[DFT-r2SCAN] Ru diffusion along the Σ5 (210)[001] symmetric tilt grain boundary in fcc Cu (remark: this method missed its lab check): segregation energy from its most stable site in bulk Cu (negative if bound) = -0.08 eV
[DFT-PBEsol] Mg diffusion along the coincidence interface of Cu(111) with C-terminated 3C-SiC(-1-1-1), 13:9 heterointerface supercell, azimuthal angle 13.9°, misfit strain of -1.4% and -1.4% accommodated in SiC (remark: the same calculation in r2SCAN missed its lab check; an idealized interface): segregation energy from its most stable site in bulk Cu (negative if bound) = -0.97 eV